According to r²SCAN, an Ag-on-Li substitution (AgLi) (13-fold site) in Li2Si (space group R-3m, no. 166) (25% Ag doping) has a lattice constant a of 4.345 angstrom, a cell length c of 18.48 angstrom, an average distance from the dopant site to its 13 nearest neighbors of 2.852 angstrom and a relative change in mean atomic volume of 0.687 %.